DFT results

formula; space group; case; theory; remark; result
HfTe2; P-3m1; neutral F interstitial, 27-atom cell; r2SCAN; -; electronic density of states near the Fermi level (within about 0.4 eV) 0.225 states/eV per atom
Pt2Pd2GeSi3; Pm; Ga(Si) (site 2 of 3), dopant: Ga, 8.33%; r2SCAN; -; electronic density of states near the Fermi level (within about 0.4 eV) 0.244 states/eV per atom
diamond-cubic germanium; Fd-3m; -; r2SCAN; -; electronic density of states near the Fermi level (within about 0.4 eV) 0.018 states/eV per atom
TiTaMo6; P4/mmm; Zr substituting for Ti, 1 in 4; PBE; -; electronic density of states near the Fermi level (within about 0.4 eV) 0.645 states/eV per atom
NbWS2Se2; P-6m2; Ta(Nb), 1/4 substitution; GFN1-xTB (tight binding); -; electronic density of states near the Fermi level (within about 0.4 eV) 0.538 states/eV per atom
Sr2Co2O5; P4/mmm; -; PBEsol; doubtful; "electronic density of states near the Fermi level (within about 0.4 eV) 0.561 states/eV per atom; spin polarisation in the vicinity of the Fermi level -80.78 %"
Ta2Nb4C3; Cm; V(Nb) (q = 0) (site 4 of 4), 27 atoms per supercell; optB88-vdW; -; electronic density of states near the Fermi level (within about 0.4 eV) 0.480 states/eV per atom
Ga2NP; R3m; -; optB88-vdW; -; electronic density of states near the Fermi level (within about 0.4 eV) 0.068 states/eV per atom
YSc4N5; I4/mmm; Hf substituting for Y, 1 in 5; r2SCAN+D3(BJ); -; electronic density of states near the Fermi level (within about 0.4 eV) 0.071 states/eV per atom
AuAlSb4O12; P2/m; Al(Sb) (q = 0) (site 1 of 2), 36 atoms per supercell; PBEsol; -; electronic density of states near the Fermi level (within about 0.4 eV) 0.135 states/eV per atom
ZrTi3Si8; Amm2; Ge substituting for Si (next to 2 Si and 4 Ti), 4.17% Ge; r2SCAN; -; electronic density of states near the Fermi level (within about 0.4 eV) 0.268 states/eV per atom
HfZr4N5; R-3m; O(N) (site 3 of 3), dopant: O, 6.67%; PBE; -; electronic density of states near the Fermi level (within about 0.4 eV) 0.341 states/eV per atom